{"compound": "AlCoMoW", "space_group": "F4̄3m, No. 216", "method": "PBEsol", "elastic constant C44 [GPa]": 96.34, "Poisson's ratio (Hill average)": 0.322, "longitudinal speed of sound in a polycrystal [km/s]": 5.768, "transverse speed of sound in a polycrystal [km/s]": 2.958, "elastic Debye temperature [K]": 411.7}
{"compound": "Y4SeO3F4", "space_group": "I4mm", "method": "r2SCAN", "mean electron effective mass [m_e]": 0.48}
{"compound": "GaCu₃Ti₂", "space_group": "R3̄m, No. 166", "method": "PBEsol", "transverse speed of sound in a polycrystal [km/s]": 3.272, "elastic Debye temperature [K]": 455.0}
{"compound": "InAlGaB₂N₅", "space_group": "Cm, No. 8", "method": "DD-r2SCANH", "calculated smallest direct gap [eV]": 3.736}
{"compound": "NbTa₄TiC₆", "space_group": "P3m1, No. 156", "method": "PET-MAD-S 1.6 (machine-learned potential)", "elastic constant C44 [GPa]": 204.1, "Poisson's ratio (Hill average)": 0.247, "longitudinal speed of sound in a polycrystal [km/s]": 6.156, "transverse speed of sound in a polycrystal [km/s]": 3.566, "elastic Debye temperature [K]": 530.2}
{"compound": "TiZr₂SSe₅", "space_group": "Cm, No. 8", "system": "at 1 GPa", "method": "LDA", "volume [Å³/atom]": 21.5}
{"compound": "SrCsCO₃F", "space_group": "P6̄m2, No. 187", "system": "+1.5% equibiaxial strain in (112̄0)", "method": "PBEsol", "volume [Å³/atom]": 17.6}
{"compound": "Pb₂CaSrTeS₃", "space_group": "Pm, No. 6", "method": "r2SCAN", "formation energy [eV/atom]": -1.43}